Calculated properties

α-cristobalite SiO2(101) with 4.9 single silanols per nm², band of the umbrella of CH3 bonded to Si (3 modes per cell) at the reacting site before the step O-SiMe3* + [AlMe2(OiPr)]2 → O-Al2Me3(OiPr)2* + SiMe4 (earlier: SiMe3(NMe2) binds at O-H and loses NMe2 as HNMe2), 1.6 nm² cell; r²SCAN+rVV10 (remark: such values missed their lab check in r2SCAN+rVV10); harmonic vibrational frequency of the band's lowest mode: 1268 cm⁻¹; harmonic wavenumber of the highest mode in the band: 1279 cm⁻¹